With DFT-r2SCAN, we obtain for Si: silicon with 1 Ge and 1 Sb added, and 3 Si removed, in charge state −1, structure 55f95a an energy difference ΔE with respect to the starting configuration of -1.38 eV.
Calculations on HfO2: polar orthorhombic HfO2 with 1 N, 1 Ti and 1 H added, and 1 Hf and 2 O removed, in charge state +2, structure 1f8fb3 with DFT-r2SCAN yield an energy difference ΔE with respect to the starting configuration of -0.92 eV.